Ho-Hg-Pb compound Ho2HgPb3 (Cmmm, #65)
functional: r2SCAN
compression modulus: 61 GPa

cubic YSn3
functional: r2SCAN
compression modulus: 63 GPa

KIn2Sb2 (C2/m)
functional: r²SCAN+rVV10
compression modulus: 26 GPa

Ba2CaCoV2F14 (C2/c)
functional: r²SCAN+U
compression modulus: 67 GPa

Cr3Si-type Nb3Os
functional: r2SCAN
compression modulus: 237 GPa

Ca2GeSiN4 (Pc)
functional: r2SCAN
compression modulus: 147 GPa

titanium aluminum germanide (TiAlGe) (Cmcm, #63)
functional: r2SCAN
compression modulus: 118 GPa

Ba2Cd3Bi4 (Cmce)
functional: r²SCAN+rVV10
compression modulus: 41 GPa

Ti-Ta-Os compound TiTaOs2 (Fm-3m, #225)
functional: r2SCAN
compression modulus: 286 GPa

BaAl2O4 (P6322)
functional: r²SCAN+rVV10
compression modulus: 97 GPa

calcium lanthanum antimonide (CaLa2Sb2) (I4/mmm, #139)
functional: r²SCAN+rVV10
compression modulus: 40 GPa

europium iridium indium germanide (EuIr4In2Ge4) (I-42m, #121)
functional: r2SCAN
compression modulus: 149 GPa